Simulation summary

WC predicts that SnCu2P2Cl2 in Fmm2, orthorhombic (remark: doubtful: it includes the strain energy of another functional's geometry) has an E_f of -0.2 eV per atom.
PBE+U predicts that Bi2Pd2Eu in P4/nmm, tetragonal has an E_f of -0.6 eV per atom.